crystal & space group & theory & bulk modulus B [GPa] \\
\hline
orthorhombic LaYCuSi3 & Fmmm, No. 69 & r²SCAN & 100 \\